[r²SCAN] monoclinic Ga8Ba8O19 (space group C2/m), (021) face: surface energy per unit area = 0.8 J m-2
[r²SCAN] triclinic Nb5Ta2Ti4 (space group P-1) (remark: the magnetic order is undecided): net magnetic moment μ = 0.2 μB/atom
[r2SCAN+D4] monoclinic Nb2Se2S (space group P21/m): volume = 19 Å^3/atom
[r²SCAN] orthorhombic CoMn5 (space group Cmmm), face: (1 3 1): γ_(131) for the most stable termination = 1.75 J m-2
[G0W0 with the Wannier-Mott model (from r2SCAN)] perovskite CaZrS3 (space group Pnma) (remark: with the binding by the Wannier-Mott model): calculated G0W0+BSE optical gap = 2.26 eV, lowest direct excitonic transition energy from G₀W₀ and the Bethe–Salpeter equation = 2.26 eV
[r2SCAN+U] triclinic MnW7P16O56 (space group P-1): density = 4.32 g/cm³, energy above the convex hull of competing phases = 7 meV per atom
[r2SCAN+rVV10] rhombohedral ZnCa4Se5 (space group R3m): volume = 32 Å^3/atom
[r2SCAN+rVV10] rhombohedral InSbSi2Te6 (space group R3), (0001) face: surface energy per unit area = 0.1 J m-2
[r2SCAN+rVV10] tetragonal BiAl2As (space group I-42d), neutral missing aluminum atom, aluminum-rich environment: E_form = 2.8 eV
[r2SCAN+rVV10] monoclinic PdNb2Te6 (space group C2/m): monolayer ionization potential = 5.19 eV, vacuum level difference across the freestanding monolayer = 0.00 eV, calculated Eg(monolayer) − Eg(bulk) = 0.00 eV, areal magnetization of an isolated monolayer = 0 μB per nm², energy cost of exfoliation per unit area (ΔE_exf) = 28.8 meV/Å^2
[RPBE] monoclinic CuPtCa2 (space group P21/m), (100) face: ΔE_O (RPBE) = -0.73 eV, RPBE adsorption energy of CO = -0.90 eV, RPBE adsorption energy of O relative to that of CO = 0.169 eV
[r2SCAN+rVV10] orthorhombic HfZnN2 (space group Pna21), (001) face (remark: may be polar): surface energy per unit area = 2.2 J m-2
[the study of doping limits (r2SCAN+rVV10, against HSE06's band edges)] zinc-blende ZnS: n-type doping limit below the CBM = 0.19 eV, p-type doping limit relative to the valence band maximum = -0.41 eV
[r²SCAN] tetragonal InAg4 (space group I4/m): formation energy = 0.0 eV/atom
[r²SCAN] TbPdSn (space group Pnma), (101) surface: molecular H2S adsorption energy (DFT, r2SCAN) = -0.89 eV
[r²SCAN] LaYPd4 (space group Cmcm), interstitial H: single-atom hydrogen binding energy in the host = 0.32 eV, ΔV_rel(H_i) = 5.3 Å³, change in total magnetization of the cell upon insertion of one H atom = 0.00 Bohr magnetons
[r²SCAN] cubic ZnNi4Sc (space group F-43m), (331) face, spin polarisation off: surface energy per unit area = 2.2 J m-2
[RPBE] hexagonal SnMg2N (space group P63/mmc), (0001) face: ΔE_H (RPBE) = -0.29 eV
[r2SCAN+rVV10] tetragonal AuCeSb2 (space group P4/nmm): elongation ratio of the Wulff shape = 1.07, particle flatness (Wulff model) = 1, Wulff-shape surface energy Σγ_hkl A_hkl/ΣA_hkl = 0.94 J m-2, formation energy at a particle size of 5 nm = -0.607 eV/atom, particle sphericity from the Wulff construction = 0.95, proportion of the equilibrium crystal habit covered by {001} faces = 0.5 %
[HSE06] tetragonal PdK2CsF5 (space group P4/mbm): calculated E_gap = 4.7 eV
[HSE06] rhombohedral TiMn3Ba4O12 (space group R-3m): calculated E_gap = 3.6 eV
[r²SCAN] tetragonal Ru2CaGe2 (space group I4/mmm): bulk elastic modulus = 113 GPa
[r²SCAN] tetragonal GaRuTi (space group I4mm), spin polarisation off: calculated E_gap = 0.0 eV
[HSE06] Y3GaO6 (space group Cmc21): HSE06 minimum same-k energy spacing from the lowest conduction band to the next near the conduction band minimum (up to 5 eV) = 0.92 eV
[HSE06] orthorhombic Cr2Mg28AgCaO32 (space group Fmm2): formation energy = -2.6 eV/atom
[r2SCAN, from the Fermi surface] orthorhombic Al7Cu5Hf (space group Imm2): mean plasma frequency = 4.17 eV
[r²SCAN] L12 Pd3Fe (space group Pm-3m), neutral missing iron atom: change in total supercell magnetisation on introducing a vacancy = -3.64 Bohr magnetons
[r²SCAN] MgRh31 (space group Pm-3m): calculated E_gap = 0.0 eV
[r²SCAN] orthorhombic TaLaON2 (space group Fmmm), (001) face: surface energy per unit area = 1.5 J m-2
[r2SCAN+rVV10] LiScGeO4 (space group Pnma): formation energy = -2.7 eV/atom
[r2SCAN+U] orthorhombic MnNa3O4 (space group Pmn21) (remark: the magnetic order is undecided): net magnetic moment μ = 0.2 μB/atom
[r²SCAN] rhombohedral Cu3O2 (space group R-3m), (11-20) face: vacuum work function = 5.6 eV